First-principles data

We ran DFT-HSE06 on Nb substituting for Mg in MgV2O4 in I41/amd (1 in 4) (remark: not the ground state; doubtful: the run may have ended in a false, metastable or unconverged electronic or spin state) and found that its spin polarisation near the Fermi level is 98.96 %.
When the (001) facet of orthorhombic Eu1 Ir1 Sn2 in #63 (7.5 Å thin film) is calculated with DFT-PBEsol, the spin polarisation near the Fermi level is 52.23 % and the largest spin moment on one atom is 6.747 μB.
When Sn substituting for Bi in Y6CuBi2 in P31m (1 in 6) is calculated with DFT-PBEsol, the spin polarisation near the Fermi level is -0.84 % and the largest spin moment on one atom is 0.258 μB.
When tetragonal F6 Mo1 Sr1 in #87 is calculated with BEEF-vdW, the spin polarisation near the Fermi level is 100 % and the largest spin moment on one atom is 1.722 μB.